Simulation summary

When the CrZnLa₂O₆ (112̄0) surface (R3̄) (11.1 Å film) is calculated with PBEsol, the magnetic moment is 0.20 μB/atom.
We ran PET-OMat-S (machine-learned potential) on the (001) surface of Sc3As2Se (Immm) (11.5 Å film) and found that its surface formation energy is 1.47 J m⁻².